Computed values

PBEsol run on Ag₇CuGe (Imm2) finished: formation energy = 0.06 eV per atom
PBEsol run on SrP₄ (P2₁/c) finished: formation energy = -0.46 eV per atom
r2SCAN run on ordered Pd₄Sn₀.₅Ge₀.₅ (C2/m) finished: formation energy = -0.29 eV per atom
r²SCAN+D3(BJ) run on Se₂O (C2) (remark: doubtful: it relaxed to a cell whose proportions differ from the given one's by over 8%) finished: formation energy = -0.12 eV per atom
HSE06 run on CdZn₃As₄P₄ (P1) finished: formation energy = -0.17 eV per atom
PBEsol run on MoO₃ (P4/ncc) finished: formation energy = -1.96 eV per atom; vs observed: MoO3 (orthorhombic MoO3 type, Pnma): formation enthalpy -180.3 kcal/mol (298 K)
rVV10 run on Hf₂ZrS₂Se₄ (C2) finished: formation energy = -1.42 eV per atom
HSE06 run on AlGa₄N₂As₃ (R3m) finished: formation energy = -0.24 eV per atom
PBEsol run on Sr₄P₂HBr (R3̄m) finished: formation energy = -1.24 eV per atom
vdW-DF-cx run on Ba2PtSe (R-3m) finished: formation energy = -1.41 eV per atom
HSE06 run on AlScCu₂Se₄ (I4̄2m) finished: formation energy = -0.99 eV per atom
LAK run on trigonal Y₂O₂S finished: formation energy = -3.56 eV per atom
OFR2 run on Ti2RuNiAl2 (P-6m2) finished: formation energy = -0.51 eV per atom
HSE06 run on SnPdY (P6̄2m) (remark: doubtful: it includes the strain energy of another functional's geometry) finished: formation energy = -1.11 eV per atom
r2SCAN run on RbCaSbI6 (P312) finished: formation energy = -1.33 eV per atom
HSE06 run on InBiAu₂Cu (P3m1) finished: formation energy = -0.02 eV per atom